First-principles data

Compound	Symmetry	Case	Functional	Remark	Result
gas-phase reaction e + IrF₃Cl → IrF₂Cl + F⁺ + 2e	-	-	PBE0-D3(BJ)//ωB97X-D3(BJ)	not checked against measurements	thermochemical threshold energy at 0 K 20.91 eV
hexagonal Mg₃Au	P6₃cm, no. 185	at the r2SCAN equilibrium geometry	LAK + Boltzmann transport with a constant mean free path	the same calculation in r2SCAN missed its lab check; may not be converged	apparent carrier density from the size of the mean Hall coefficient at 295 K 12.5 ×10²² cm⁻³; Hall mobility at 295 K per nm of mean free path 0.306 cm²/(V s)
unsupported 8-cation-layer (011) slab cleaved from ferroelectric o-ZrO₂ (Pca21)	-	uncapped film with its in-plane lattice relaxed, polar direction c, areas of the unrelaxed cut, sides named by that cut's polarization	r2SCAN+rVV10	not checked against measurements; the film left that phase as it relaxed, and what it became depends on the search	mean bond length of O bound to 3 cations (at the polarization's negative face) 2.14 Å; mean Bader charge of O bound to 3 cations (at the polarization's negative face) -1.32 e
β-Si₃N₄(0001) with NH₂ and NH coverages of 6.0 and 6.0 nm⁻²	-	band of the symmetric N-H stretch of weakly hydrogen-bonded NH2 bonded to Si (3 modes per cell) at the reacting site after the step N-H* + SiMe3(NMe2) → N-SiMe2(NMe2)* + CH4, 1.5 nm² surface cell	DFT-PBEsol	not checked against measurements; the product may have lower forms; rough, from few k-points	infrared intensity (per cell, summed over both in-plane directions) 490 km/mol
surface reaction AlH(CH₃)F_ads → AlH(CH₃)_ads + F_ads on IrAl(110), Al/Ir termination	-	-	harmonic transition-state theory on optB88-vdW//rev-vdW-DF2	the same calculation in rev-vdW-DF2 missed its lab check on barriers; the saddle has no imaginary mode on a rigid slab	log10 of the reaction probability per collision from the gas (300 °C) 0.0
aqueous conversion of [Cd(SO4)(H2O)5] (octahedral, singlet, ligand bound by 1 sulfuryl O) to [Cd(SO4)(H2O)4] (trigonal bipyramidal, singlet, ligand bound by 1 sulfuryl O)	-	balanced by liquid water; ligand, in any protonation state: sulfate	PBE0-D3(BJ)/SMD//B3LYP-D4 with no outer waters	not checked against measurements	standard Gibbs energy change at 25 °C 11.4 kJ/mol
aqueous-phase oxidation of GeH₂(SiH₃)-SiH₃ (a model cluster for SiGe) with H₂O₂ at the Ge-Si bond	-	extra explicit H2O: 3, etchant: 1 mol/L, reaction type: multistep oxidation	DLPNO-CCSD(T)/CBS//B3LYP-D4 plus ωB97M-V/SMD solvation	this method missed its lab check; ωB97M-V's barriers for Ge and SiGe are far above those from measured etch rates	Gibbs energy barrier at 25 °C (largest rise from the reactants or any minimum reached first) 133.8 kJ/mol; log10 of the Eyring rate per bond in s⁻¹ (25 °C, 1 mol/L of etchant) -10.7
O atom occupying a grain-boundary interstice in hcp Ru, asymmetric 64° boundary, (8 9̄ 1 12)/(3 2 5̄ 1̄8)	-	rank 1 among 159 sites, lowest MLIP energy first, solute density 0.8 nm⁻²	DFT-r2SCAN	not checked against measurements	segregation energy from its most stable site in bulk Ru (negative if bound) -2.79 eV